| formula | space group | system | functional | ionisation energy [eV] | experimental value |
|---|---|---|---|---|---|
| Ag<sub>2</sub>GeS<sub>3</sub> | No. 36 | (010) slab, 7.0 Å thick film | DFT (PBEsol) | 5.71 | - |
| Al<sub>4</sub>GeO<sub>8</sub> | No. 12 | (001) slab, 15.1 Å thick film | DFT (r2SCAN) | 6.87 | - |
| rutile germanium oxide | - | (100) slab, 8.9 Å thick film | HSE03 | 9.63 | - |
| HfSnO<sub>4</sub> | No. 30 | (010) slab, 9.8 Å thick film | DFT (PBE) | 7.61 | - |
| ZrSnS4 | P2/m | sheet, 2 layers | rVV10 | 6.74 | - |
| InAlO<sub>3</sub> | No. 194 | (10-10) slab, 8.5 Å thick film | DFT (PBEsol) | 5.78 | - |
| Zn<sub>3</sub>SO<sub>2</sub> | No. 36 | (110) slab, 10.2 Å thick film | AM05 | 6.29 | - |
| stishovite (silicon(IV) oxide) | No. 136 | (110) slab, 6.0 Å thick film | DFT (LDA) | 8.43 | SiO2 (amorphous): ionisation energy = 9.4 eV |